DFT results

When grattarolaite (Fe<sub>3</sub>O<sub>7</sub>P) is calculated with HSE06, the electronic permittivity is 4.14, the refractive index is 2.04, the birefringence is 0.050, the reflectance below the gap is 0.116 and the electronic polarisability is 15.6 Å³ per formula unit.
Measurements on SiC (3C, F-43m) find an electronic permittivity of 6.38 (298 K). Measurements on SiC (moissanite, P63mc) find a refractive index of 2.69 (single crystal) and a size of the birefringence of 0.043 (synthetic). We ran HSE06 on 18H-SiC and found that its electronic permittivity is 6.46, its refractive index is 2.54, its birefringence is 0.044, its reflectance below the gap is 0.190 and its electronic polarisability is 3.18 Å³ per formula unit.
We ran HSE06 on InMgAgSe<sub>3</sub> (Cm, #8) and found that its electronic permittivity is 5.89, its refractive index is 2.43, its birefringence is 0.027, its reflectance below the gap is 0.173 and its electronic polarisability is 24.0 Å³ per formula unit.
We ran PBEsol+U on MnPS<sub>3</sub> (P-31m, #162) and found that its electronic permittivity is 5.83, its ionic permittivity is 3.33, its refractive index is 2.41, its birefringence is 0.616, its reflectance below the gap is 0.172 and its electronic polarisability is 15.8 Å³ per formula unit.
When Ti<sub>2</sub>O<sub>2</sub>F<sub>3</sub> (Cc, #9) is calculated with r2SCAN+U and HSE06, the electronic permittivity is 3.92, the ionic permittivity is 17.3, the refractive index is 1.98, the birefringence is 0.144, the reflectance below the gap is 0.108 and the electronic polarisability is 9.49 Å³ per formula unit.
When wolframite-type TaGaO<sub>4</sub> is calculated with r2SCAN, the electronic permittivity is 4.63, the ionic permittivity is 16.7, the refractive index is 2.15, the birefringence is 0.108, the reflectance below the gap is 0.133 and the electronic polarisability is 8.31 Å³ per formula unit.
We ran HSE06 on Mn<sub>2</sub>GdO<sub>5</sub> (Pbam, #55) and found that its electronic permittivity is 5.34, its refractive index is 2.31, its birefringence is 0.300, its reflectance below the gap is 0.157 and its electronic polarisability is 12.7 Å³ per formula unit.
When luzonite-type Ga<sub>3</sub>InN<sub>4</sub> is calculated with r2SCAN, the electronic permittivity is 6.15, the ionic permittivity is 4.82, the refractive index is 2.48, the birefringence is 0.000, the reflectance below the gap is 0.181 and the electronic polarisability is 14.9 Å³ per formula unit.
In experiments on Zn4B6O13 (I-43m), the refractive index is 1.7464 (at 589 nm). We ran HSE06 on Zn4B6O13 (I-43m) and found that its electronic permittivity is 2.99, its refractive index is 1.73, its birefringence is 0.000, its reflectance below the gap is 0.071 and its electronic polarisability is 19.8 Å³ per formula unit.
When ZnN<sub>2</sub>O<sub>6</sub> (R-3, #148) is calculated with r2SCAN, the electronic permittivity is 2.75, the ionic permittivity is 4.77, the refractive index is 1.66, the birefringence is 0.027, the reflectance below the gap is 0.061 and the electronic polarisability is 8.92 Å³ per formula unit.
Measurements on Al3Na5F14 (P4/mnc) find a refractive index of 1.33 (chiolite) and a size of the birefringence of 0.007 (chiolite, single crystal, at 589 nm). We ran HSE06 on chiolite (Al<sub>3</sub>Na<sub>5</sub>F<sub>14</sub>) and found that its electronic permittivity is 1.83, its refractive index is 1.35, its birefringence is 0.006, its reflectance below the gap is 0.022 and its electronic polarisability is 13.0 Å³ per formula unit.
When Ba7Pd(BO3)6 (R-3) is calculated with HSE06, the electronic permittivity is 3.47, the refractive index is 1.86, the birefringence is 0.035, the reflectance below the gap is 0.091 and the electronic polarisability is 50.7 Å³ per formula unit.
When Ca<sub>2</sub>P<sub>2</sub>S<sub>6</sub> (P2<sub>1</sub>/c, #14) is calculated with HSE06, the electronic permittivity is 4.75, the refractive index is 2.18, the birefringence is 0.027, the reflectance below the gap is 0.138 and the electronic polarisability is 29.4 Å³ per formula unit.
We ran HSE06 on GaCa<sub>2</sub>GeP (P2<sub>1</sub>/m, #11) and found that its electronic permittivity is 12.8, its refractive index is 3.58, its birefringence is 0.975, its reflectance below the gap is 0.317 and its electronic polarisability is 23.4 Å³ per formula unit.
We ran HSE06 on RuNdBa<sub>2</sub>O<sub>6</sub> (C2/m, #12) and found that its electronic permittivity is 5.04, its refractive index is 2.24, its birefringence is 0.011, its reflectance below the gap is 0.147 and its electronic polarisability is 21.1 Å³ per formula unit.
When PuBr3-type DyCl<sub>3</sub> is calculated with r2SCAN and r2SCAN+rVV10, the electronic permittivity is 3.59, the ionic permittivity is 4.38, the refractive index is 1.89, the birefringence is 0.186, the reflectance below the gap is 0.095 and the electronic polarisability is 10.4 Å³ per formula unit.
We ran HSE06 on orthorhombic perovskite GaYO<sub>3</sub> and found that its electronic permittivity is 4.01, its refractive index is 2.00, its birefringence is 0.026, its reflectance below the gap is 0.111 and its electronic polarisability is 6.56 Å³ per formula unit.
We ran r2SCAN+U and HSE06 on HfMnO<sub>4</sub> (P2/c, #13) and found that its electronic permittivity is 5.89, its ionic permittivity is 19.2, its refractive index is 2.43, its birefringence is 0.194, its reflectance below the gap is 0.173 and its electronic polarisability is 9.10 Å³ per formula unit.
We ran HSE06 on NASICON-type CsHf<sub>2</sub>P<sub>3</sub>O<sub>12</sub> and found that its electronic permittivity is 2.79, its refractive index is 1.67, its birefringence is 0.039, its reflectance below the gap is 0.063 and its electronic polarisability is 23.6 Å³ per formula unit.
We ran r2SCAN on Ca<sub>2</sub>LiSiN<sub>3</sub> (P2<sub>1</sub>/c, #14) and found that its electronic permittivity is 4.75, its ionic permittivity is 10.4, its refractive index is 2.18, its birefringence is 0.031, its reflectance below the gap is 0.138 and its electronic polarisability is 11.7 Å³ per formula unit.
We ran HSE06 on Al<sub>2</sub>SrTe<sub>4</sub> (I422, #97) and found that its electronic permittivity is 6.57, its refractive index is 2.56, its birefringence is 0.281, its reflectance below the gap is 0.192 and its electronic polarisability is 35.8 Å³ per formula unit.
We ran HSE06 on IrAgSbO<sub>6</sub> (P-31c, #163) and found that its electronic permittivity is 12.3, its refractive index is 3.51, its birefringence is 0.407, its reflectance below the gap is 0.309 and its electronic polarisability is 21.5 Å³ per formula unit.
When sodalite-type Al<sub>6</sub>Ca<sub>4</sub>O<sub>12</sub>S (I-43m, #217) is calculated with r2SCAN, the electronic permittivity is 2.67, the ionic permittivity is 4.43, the refractive index is 1.64, the birefringence is 0.000, the reflectance below the gap is 0.058 and the electronic polarisability is 31.4 Å³ per formula unit.
We ran HSE06 on AlGaCl<sub>4</sub> (Pnna, #52) and found that its electronic permittivity is 3.15, its refractive index is 1.78, its birefringence is 0.059, its reflectance below the gap is 0.078 and its electronic polarisability is 15.7 Å³ per formula unit.
Experimentally, BaO2 (I4/mmm) has a refractive index of 1.85 (at 589 nm, greatest principal value). When BaO2 (Pnma) is calculated with HSE06, the electronic permittivity is 3.31, the refractive index is 1.82, the birefringence is 0.057, the reflectance below the gap is 0.084 and the electronic polarisability is 5.19 Å³ per formula unit.
We ran HSE06 on Sr2AlWO6 (I4/mmm) and found that its electronic permittivity is 4.25, its refractive index is 2.06, its birefringence is 0.017, its reflectance below the gap is 0.120 and its electronic polarisability is 14.5 Å³ per formula unit.
When Ag<sub>2</sub>SrBaTe<sub>2</sub>F<sub>2</sub> (P4mm, #99) is calculated with HSE06, the electronic permittivity is 5.48, the refractive index is 2.34, the birefringence is 0.285, the reflectance below the gap is 0.161 and the electronic polarisability is 27.4 Å³ per formula unit.
When GaBr<sub>2</sub> (Pnna, #52) is calculated with r2SCAN and r2SCAN+rVV10, the electronic permittivity is 4.01, the ionic permittivity is 13.4, the refractive index is 2.00, the birefringence is 0.093, the reflectance below the gap is 0.111 and the electronic polarisability is 11.0 Å³ per formula unit.
We ran r2SCAN and HSE06 on LiEu<sub>2</sub>CN<sub>2</sub>Br<sub>3</sub> (Fd-3m, #227) and found that its electronic permittivity is 3.69, its ionic permittivity is 8.51, its refractive index is 1.92, its birefringence is 0.000, its reflectance below the gap is 0.099 and its electronic polarisability is 21.5 Å³ per formula unit.
We ran HSE06 on MoSnIn<sub>2</sub>O<sub>8</sub> (Cmmm, #65) and found that its electronic permittivity is 4.88, its refractive index is 2.21, its birefringence is 0.298, its reflectance below the gap is 0.142 and its electronic polarisability is 19.9 Å³ per formula unit.
We ran HSE06 on Sr3Ti2O5F4 (I4/mmm) and found that its electronic permittivity is 3.83, its refractive index is 1.96, its birefringence is 0.258, its reflectance below the gap is 0.105 and its electronic polarisability is 20.3 Å³ per formula unit.
Experimentally, CaMnSiO5H (P212121) has a refractive index of 1.84 (mozartite, at 589 nm, least principal value). We ran r2SCAN+U and HSE06 on CaMnSiO<sub>5</sub>H (P2<sub>1</sub>2<sub>1</sub>2<sub>1</sub>, #19) and found that its electronic permittivity is 3.47, its ionic permittivity is 6.38, its refractive index is 1.86, its birefringence is 0.117, its reflectance below the gap is 0.091 and its electronic polarisability is 9.95 Å³ per formula unit.